Compound	Symmetry	System	Method	Activation energy for sodium vacancy hopping [eV]
NaVWO6	P3	ion: Na, by: vacancy, directions: 1	r2SCAN (on a learned potential's structures, which DFT didn't relax again where its forces were small, with any size correction from that potential's own relaxations)	1.18